Calculated properties

## gas-phase dissociative ionization e⁻ + Sn(NMe2)3 → Sn(NMe2)2 + NMe2⁺ + 2 e⁻
ωB97M-V//ωB97X-D3(BJ) results
remark: not checked against measurements; a ground state's spin is unsure; the ion is taken intact, though it has a lower isomer
thermodynamic threshold (T = 0 K): 9.60 eV

## electron-attachment-induced fragmentation of vapor-phase SbCl2Br into SbCl2⁻ and neutral Br
r²SCAN-D4//ωB97X-D3(BJ) results
remark: not checked against measurements; a ground state's spin is unsure
thermodynamic threshold (T = 0 K): 1.12 eV

## the gas-phase dissociative ionization e⁻ + SiF4(py) → SiF3(py) + F⁺ + 2 e⁻, py: pyridine
ωB97M-V//ωB97X-D3(BJ) results
remark: not checked against measurements
thermodynamic threshold (T = 0 K): 23.10 eV

## the gas-phase dissociative ionization e⁻ + GaMe3 → GaMe2 + CH3⁺ + 2 e⁻
CCSD(T)//ωB97X-D3(BJ) results
remark: not checked against measurements
thermodynamic threshold (T = 0 K): 13.07 eV

## gas-phase ion-pair formation e⁻ + IrCp(CO)(SMe2) → Ir(CO)(SMe2)⁺ + Cp⁻ + e⁻
ωB97M-V//ωB97X-D3(BJ) results
remark: not checked against measurements; a ground state's spin is unsure
thermodynamic threshold (T = 0 K): 9.18 eV

## gas-phase dissociative electron attachment e⁻ + MoCp → Mo⁻ + Cp
CCSD(T)//ωB97X-D3(BJ) results
remark: not checked against measurements
thermodynamic threshold (T = 0 K): 1.66 eV

## the gas-phase dissociative ionization e⁻ + Mo(CO)(PH3) → Mo(PH3) + CO⁺ + 2 e⁻
r²SCAN-D4//ωB97X-D3(BJ) results
remark: not checked against measurements; a ground state's spin is unsure; a species has a lower, rearranged form; the neutral has a lower form
thermodynamic threshold (T = 0 K): 15.42 eV

## e + SnCl3(OH) → OH + SnCl3+ + 2e (dissociative ionization, gas phase)
CCSD(T)//ωB97X-D3(BJ) results
remark: not checked against measurements
thermodynamic threshold (T = 0 K): 12.36 eV